Simulation summary

Q: What does r²SCAN+rVV10 give for an orthorhombic ReSbSiO₈(0 1 0) slab [C222₁]?
A: The semilocal ionisation potential IP = E_vac − EV is 8.33 eV and the electron affinity χ from a semilocal functional is 5.40 eV.

Task: estimate the r²SCAN+rVV10 result for a trigonal SnSi₃₅C₃₆(101̄0) slab [P3m1] (against: water).
Answer: semilocal ionisation potential IP = E_vac − EV 5.79 eV and electron affinity χ from a semilocal functional 3.22 eV

Task: estimate the r²SCAN+rVV10 result for a trigonal CsCaSiTe₃(0001) slab [P3̄1m].
Answer: semilocal ionisation potential IP = E_vac − EV 2.51 eV and electron affinity χ from a semilocal functional 0.31 eV

Task: estimate the r²SCAN+rVV10 result for a triclinic Sn₃SbI₅Cl₄(0 0 1) slab [P1̄].
Answer: semilocal ionisation potential IP = E_vac − EV 6.10 eV and electron affinity χ from a semilocal functional 3.61 eV

Task: estimate the r²SCAN+rVV10 result for an orthorhombic Ba₄La(BO₃)₃Te(0 1 0) slab [C222₁] (remark: about 0.4 eV less on a face of like energy; a learned potential puts a cut that couldn't be used 0.15 J/m² lower; the crystal distorts in a learned potential).
Answer: semilocal ionisation potential IP = E_vac − EV 5.07 eV and electron affinity χ from a semilocal functional 1.82 eV

Task: estimate the r²SCAN+rVV10 result for the (010) surface of VSbO5 [P2/c].
Answer: semilocal ionisation potential IP = E_vac − EV 8.02 eV and electron affinity χ from a semilocal functional 6.28 eV

Q: What does r2SCAN give for a monoclinic Ho₂MgGeO₆(1 1 2̄) slab [P2₁/c] (against: GaAs) (remark: 4f levels left out)?
A: The semilocal ionisation potential IP = E_vac − EV is 7.40 eV and the electron affinity χ from a semilocal functional is 1.70 eV.

Task: estimate the r²SCAN+rVV10 result for a PrLuO₃ perovskite(1 0 0) slab (against: Si) (remark: 4f levels left out).
Answer: semilocal ionisation potential IP = E_vac − EV 5.75 eV and electron affinity χ from a semilocal functional 0.78 eV

Task: estimate the r²SCAN+rVV10 result for an orthorhombic Cd₅(SH)S₄Br(0 1 0) slab [Pmn2₁].
Answer: semilocal ionisation potential IP = E_vac − EV 7.61 eV and electron affinity χ from a semilocal functional 5.85 eV

Task: estimate the r²SCAN+rVV10 result for an orthorhombic InGaS₃(0 1 0) slab [Pnnm].
Answer: semilocal ionisation potential IP = E_vac − EV 6.97 eV and electron affinity χ from a semilocal functional 4.76 eV

Task: estimate the r²SCAN+rVV10 result for the (11-2) surface of KSrBi(BO3)2 [P21/m] (against: Si).
Answer: semilocal ionisation potential IP = E_vac − EV 4.74 eV and electron affinity χ from a semilocal functional 1.42 eV

Task: estimate the r²SCAN+rVV10 result for the (010) surface of NaTlTa2O7 [Imma] (remark: a learned potential puts a cut that couldn't be used 0.23 J/m² lower).
Answer: semilocal ionisation potential IP = E_vac − EV 7.13 eV and electron affinity χ from a semilocal functional 5.59 eV

Q: What does r²SCAN+rVV10 give for a tetragonal CuAlTe₂(1 1 0) slab [I4̄2d]?
A: The semilocal ionisation potential IP = E_vac − EV is 4.99 eV and the electron affinity χ from a semilocal functional is 3.29 eV.

Task: estimate the r2SCAN result for a monoclinic LiCd₂InS₄(0 0 1) slab [P2/m].
Answer: semilocal ionisation potential IP = E_vac − EV 6.69 eV and electron affinity χ from a semilocal functional 5.11 eV

Q: What does r²SCAN+rVV10 give for a rhombohedral Sr₆PbZr(BO₃)₆(022̄1) slab [R3̄] (remark: about 1.7 eV less on a face of like energy)?
A: The semilocal ionisation potential IP = E_vac − EV is 5.29 eV and the electron affinity χ from a semilocal functional is 1.10 eV.

Q: What does r2SCAN give for an orthorhombic Ba(N₃)₂(1 1 0) slab [Fddd]?
A: The semilocal ionisation potential IP = E_vac − EV is 6.44 eV and the electron affinity χ from a semilocal functional is 2.30 eV.

Task: estimate the r2SCAN result for a triclinic Nd₂Si₂O₇(1 0 0) slab [P1̄] (against: SiC) (remark: about 0.3 eV more on a face of like energy; 4f levels left out).
Answer: semilocal ionisation potential IP = E_vac − EV 7.56 eV and electron affinity χ from a semilocal functional 2.03 eV

Q: What does r²SCAN+rVV10 give for the (010) surface of BiScO4 [Cmmm]?
A: The semilocal ionisation potential IP = E_vac − EV is 7.76 eV and the electron affinity χ from a semilocal functional is 6.99 eV.

Task: estimate the r²SCAN+rVV10 result for a monoclinic HgCdSO₃F₄(0 0 1) slab [P2₁].
Answer: semilocal ionisation potential IP = E_vac − EV 8.28 eV and electron affinity χ from a semilocal functional 6.83 eV

Q: What does r²SCAN+rVV10 give for a monoclinic Cs₂LuMg₂ScSe₆(1 0 0) slab [P2₁/c]?
A: The semilocal ionisation potential IP = E_vac − EV is 3.36 eV and the electron affinity χ from a semilocal functional is 1.00 eV.

Q: What does r²SCAN+rVV10 give for a monoclinic TlBO₃(0 1 0) slab [C2/c] (remark: about 0.6 eV less on a face of like energy; the crystal distorts in a learned potential)?
A: The semilocal ionisation potential IP = E_vac − EV is 7.35 eV and the electron affinity χ from a semilocal functional is 5.83 eV.

Q: What does r²SCAN+rVV10 give for a trigonal PbCd₇Cl₁₂F₆(0001) slab [P312]?
A: The semilocal ionisation potential IP = E_vac − EV is 8.37 eV and the electron affinity χ from a semilocal functional is 6.08 eV.

Q: What does r²SCAN+rVV10 give for the (0001) surface of LiAgF6 [P-31c]?
A: The semilocal ionisation potential IP = E_vac − EV is 10.58 eV and the electron affinity χ from a semilocal functional is 8.57 eV.

Task: estimate the r²SCAN+rVV10 result for the (001) surface of Na3Pr2YO6 [Fddd] (against: Si) (remark: 4f levels left out).
Answer: semilocal ionisation potential IP = E_vac − EV 4.50 eV and electron affinity χ from a semilocal functional 0.22 eV

Q: What does r²SCAN+rVV10 give for the (001) surface of LiNH2 [P-421m]?
A: The semilocal ionisation potential IP = E_vac − EV is 4.92 eV and the electron affinity χ from a semilocal functional is 0.90 eV.

Q: What does r²SCAN+rVV10 give for the (11-20) surface of ThZnAsN [R-3m] (against: TiO2)?
A: The semilocal ionisation potential IP = E_vac − EV is 3.88 eV and the electron affinity χ from a semilocal functional is 2.93 eV.

Task: estimate the r²SCAN+rVV10 result for a monoclinic HgCd(SH)SCl(0 0 1) slab [P2₁/m].
Answer: semilocal ionisation potential IP = E_vac − EV 5.87 eV and electron affinity χ from a semilocal functional 4.33 eV

Task: estimate the r²SCAN+rVV10 result for a tetragonal Sr₂AlSi₂O₆N(0 0 1) slab [P4̄2₁m] (atoms: as cut).
Answer: semilocal ionisation potential IP = E_vac − EV 2.86 eV and electron affinity χ from a semilocal functional -1.65 eV

Q: What does r2SCAN give for a monoclinic RbMo₃O₉(0 0 1) slab [C2] (remark: from the mean of two faces 0.6 eV apart; the crystal distorts in a learned potential)?
A: The semilocal ionisation potential IP = E_vac − EV is 6.31 eV and the electron affinity χ from a semilocal functional is 4.74 eV.

Task: estimate the r²SCAN+U+rVV10 result for a trigonal Ni₂TiRe₂TeO₁₄(0001) slab [P3] (remark: from the mean of two unlike faces).
Answer: semilocal ionisation potential IP = E_vac − EV 9.19 eV and electron affinity χ from a semilocal functional 6.42 eV

Q: What does r²SCAN+rVV10 give for a rhombohedral ZnSiF₆(011̄2) slab [R3̄]?
A: The semilocal ionisation potential IP = E_vac − EV is 10.54 eV and the electron affinity χ from a semilocal functional is 3.72 eV.

Q: What does r²SCAN+rVV10 give for a trigonal K₂BaO₂(011̄2) slab [P3̄m1]?
A: The semilocal ionisation potential IP = E_vac − EV is 2.73 eV and the electron affinity χ from a semilocal functional is -0.03 eV.